compound	symmetry	case	functional	mean outward shift of the defect site's first shell of neighbours [Å]	largest shift of a host atom [Å]
half-Heusler YAuSn	-	neutral yttrium-on-gold antisite defect, 24 atoms/cell	r2SCAN	0.115	0.211
gallium sulfide (GaS)	R-3m, No. 166	neutral missing gallium atom, +2.4% biaxial strain in the (0001) plane, 52-atom supercell	PBE+D3(BJ)	-0.597	1.198
Zr2CN	P4/nmm, No. 129	neutral carbon-on-nitrogen antisite defect, 32 atoms/cell	PBEsol	-0.012	0.024
WSSe	P-6m2	neutral Se-on-S antisite, 24-atom cell	rev-vdW-DF2	0.026	0.027
intermetallic SrMg2Bi2	P-3m1, No. 164	neutral magnesium-on-strontium antisite defect, 30 atoms/cell	r2SCAN	-0.132	0.133
Ge9Sn	R3m, No. 160	neutral missing germanium atom (site 4 of 9), 30 atoms/cell	PBEsol	-0.400	0.714
double perovskite Ba2MgWO6	Fm-3m, No. 225	neutral missing barium atom, 30 atoms/cell	PBEsol	0.041	0.082
Ti3CN2	P-3m1, No. 164	neutral missing titanium atom (site 1 of 3), 48 atoms/cell	PBEsol	0.067	0.073
tungsten molybdenum nitride (W2Mo3N5)	P-6m2, No. 187	neutral tungsten-on-molybdenum antisite defect (site 1 of 2), 40 atoms/cell	PBEsol	-0.017	0.018
stishovite (SiO2)	P42/mnm, No. 136	neutral missing silicon atom, 24 atoms/cell	r2SCAN	0.116	0.140
ReRu	R-3m	neutral Re-on-Ru antisite, 32-atom cell	PBEsol	0.009	0.013
Hf3SSe5	P3m1, No. 156	neutral missing selenium atom (site 4 of 5), 36 atoms/cell	r2SCAN+D3(BJ)	0.057	0.057
CuSi2P3	P3m1, No. 156	neutral missing phosphorus atom (next to 1 Cu and 3 Si), 24 atoms/cell	PBE	-0.188	0.399
tungsten molybdenum carbide (WMoC)	P3m1, No. 156	neutral missing molybdenum atom, 27 atoms/cell	PBEsol	-0.057	0.057
Al6PN2As3	P31m, No. 157	neutral missing nitrogen atom, 36 atoms/cell	r2SCAN	0.039	0.528
calcium indium nitride (Ca4In2N)	I41/amd, No. 141	neutral missing nitrogen atom, 28 atoms/cell	PBEsol	0.119	0.181